Simulation summary

a mean-field microkinetic model on optB88-vdW//rev-vdW-DF2 (worse than guessing on published processes) gives thermal ALD of NiAl on Al/Ni-terminated NiAl(110) from Ni(tmeda)Cl2, then Al(C2H5)3 (doses: 10 Pa for 2 s then 100 Pa for 10 s, with 5 s purges, tmeda: tetramethylethylenediamine) (remark: this model missed its lab check; the model has no sink for the precursor's carbon, so any that stays limits growth; no growth of NiAl, with solid AlN favoured; that may be false, as this functional puts deposition too far uphill; not yet steady) a net growth per cycle (GPC) of Al at 400 °C of 0.096 atoms/nm² and a net growth per cycle (GPC) of Ni at 400 °C of 0.00 atoms/nm².

r²SCAN+rVV10//rev-vdW-DF2 predicts that BHOH* → BH* + OH* on Ru(0001) (remark: not checked against measurements; a bond is so stretched that an adsorbate may be little more than its pieces) has a reaction energy E_rxn, non-interacting separate adsorbates of 0.90 eV.

HSE06 on r²SCAN geometries gives a Ga atom (bonded to 4 O; to 5 O without the defect; 3.95 Å from the defect) at an O vacancy holding one H (charge -1; as H on metal; the missing O was bonded to 2 In and 2 Ga; nearest metals Ga at 1.9 Å, Ga at 2.4 Å, In at 2.5 Å, In at 2.6 Å and In at 2.7 Å) in In-Ga-O in the amorphous phase (In:Ga at. ratio 1:2) (remark: such values missed their lab check; a learned potential made the glass; metals trap two of the electrons, and in HSE06 such forms are almost never as stable as charge +1) a gallium-71 quadrupolar coupling C_Q of -26.8 MHz.

r²SCAN+rVV10 on rescaled r²SCAN geometries gives C bound to the Ir vacancy in iridium monosilicide (IrSi) in Pnma (remark: not checked against measurements) a common logarithm of the vacancy content per matrix atom that puts half of the C in C–vacancy complexes at 100 °C of -7.7, a common logarithm of the vacancy content per matrix atom that puts half of the C in C–vacancy complexes at 400 °C of -4.4 and a common logarithm of the vacancy content per matrix atom that puts half of the C in C–vacancy complexes at 800 °C of -2.8.

PW6B95-D3(BJ)//ωB97X-D3(BJ) gives the protolytic elimination of H2 from SiH2I2 + CH3OH to form SiHI2OCH3 in the gas phase an enthalpy of reaction at 298 K of -101.0 kJ mol⁻¹.

r²SCAN + a wind-force scattering model gives the impurity-diffusion jump of one hafnium atom into a neighboring aluminum vacancy in aluminium (Al) in Fm-3m (2.83 Å hop along (0, 0.5, 0.5) in fractional coordinates) (remark: this method missed its lab check) an electromigration wind-force coefficient K, Z*_wind × ρ, with j parallel to the jump vector (negative = force in the direction of electron flow) of -642 μΩ-cm.

r²SCAN+rVV10 gives a C atom (bonded to 3 H and Si; one of 3 alike) of intact adsorbed SiMe3(NMe2) on hydroxyl-covered monoclinic HfO2(-111) with OH densities of 2.3 nm⁻² (terminal) and 2.3 nm⁻² (bridging) (adsorbed at a surface density of 0.76 × 10¹⁴ per cm²) a bond distance R(C–H) of 1.09 Å, a bond distance R(C–Si) of 1.88 Å and a height above the topmost non-hydrogen atom of the adsorbate-free surface of 3.7 Å.

r²SCAN+rVV10//rev-vdW-DF2 predicts that *Rh(CH2CHCH2)3 → *Rh(CH2CHCH2)2(CH2CHCH) + *H on NH*-precovered Rh(111), 5.7 NH* nm⁻² (A = 1.57 nm²) (remark: the same calculation in rev-vdW-DF2 missed its lab check on clean surfaces' barriers; the barrier may be too low, as DFT didn't follow the whole path; DFT didn't follow the whole path; the slab's lower magnetic state isn't used; it binds differently on the clean surface) has a ΔETS relative to the clean surface (gas-phase reference for both) of 0.82 eV.

HISS gives a peroxide center from intrinsic hole trapping (q = +2) in amorphous indium-gallium-zinc oxide with a metal atom ratio of 2:1:3 (on atoms within a few Å of an O site at the top of the valence band, originally bonded to Ga at 1.98 Å, Zn at 2.02 Å, In at 2.22 Å, In at 2.30 Å, Fermi level at the conduction band minimum, against the perfect film) (remark: a learned potential made the glass; not checked against measurements, and a related check on crystals missed; one site in one model) a defect formation energy, q = +2 of 4.40 eV.

ωB97X-D3(BJ) gives the reactant complex of the gas-phase ligand exchange SiCl(CH3)3 + Al(CH3)3 → Si(CH3)4 + Al(CH3)2Cl (singlet) an entropy relative to the separated reactants at 298 K and 1 bar of -154.5 J/(mol K) and a Hirshfeld charge of the first reactant fragment of 0.25 e.

DD-PBE0 gives one absorbed water molecule (undissociated or split into a hydroxyl pair) in an amorphous oxide with cation ratio In:Ga:Zn = 1:2:1 (at a site beside a void where it rests at charge 0 as two hydroxyls, with O bonded to Ga at 1.88 Å, In at 2.18 Å, and O bonded to Ga at 1.90 Å, In at 2.33 Å, Fermi level at the conduction band minimum, against water vapour) (remark: a learned potential made the glass; not checked against measurements, and a related check on crystals missed; without dispersion; one site in one model) a defect formation energy, q = 0 of -1.09 eV.

r²SCAN with half a core hole gives an O atom (of a hydroxyl; neighbours Zn at 1.93 Å (which has 4 O), Zn at 2.07 Å (4 O), In at 2.43 Å (5 O); H at 0.979 Å; 0.98 Å from the defect) at interstitial H (charge +1; as a hydroxyl; nearest metals Zn at 2.4 Å, Zn at 2.5 Å, In at 2.8 Å, Ga at 3.0 Å and In at 3.1 Å) in amorphous indium gallium zinc oxide with an atomic ratio of In:Ga:Zn = 2:1:2 (broadening of 1 eV, energy axis shifted so the ZnO peak matches experiment) (remark: such values missed their lab check; a learned potential made the glass) an E_onset (O K-edge, σ = 0.25 Mb) of 533.68 eV, a center of mass of the O K-edge XAS spectrum between 528 and 548 eV of 539.81 eV, a photon energy of the 1st of 2 absorption maxima at the oxygen K edge of 536.8 eV and an energy of the 2nd of 2 peaks in the O K-edge XANES of 539.3 eV.

CCSD(T)//ωB97M-V predicts that the gas-phase reaction Sr(OiPr)2 → SrH(OiPr) + Me2CO (remark: not checked against measurements; the saddle lies below the separated products) has a ΔH‡_298K for a single step of 128.1 kJ mol⁻¹.

rev-vdW-DF2 predicts that the As_Si defect 0.7 Å beneath the Si/Ti-terminated (210) surface of TiSi (axes b < c < a) has an As height above the topmost atoms of the clean surface of -0.50 Å, an off-site displacement of As of 0.18 Å, a distance from the arsenic atom to its nearest silicon neighbor of 2.48 Å, a distance from the arsenic atom to its nearest titanium neighbor of 2.50 Å, a Bader charge of the arsenic atom of -1.19 e and a largest host-lattice atomic displacement u_max of 0.10 Å.

ωB97M-V//ωB97X-D3(BJ) predicts that the gas-phase dissociation BH2(NHtBu)⁺ → BH2 + NHtBu⁺ (rearranged) (remark: not checked against measurements) has a ΔE of dissociation at 0 K of 1.52 eV.

detailed balance with unit sticking on r²SCAN+rVV10//rev-vdW-DF2 predicts that AlBrCl2 adsorbate on Al3Ti(110), Al-terminated (remark: the same calculation in rev-vdW-DF2 missed its lab check on binding energies) has a log10(kd/s⁻¹) for desorption at 200 °C of -5.5, a log10(kd/s⁻¹) for desorption at 300 °C of -1.6 and a log10(kd/s⁻¹) for desorption at 400 °C of 1.1.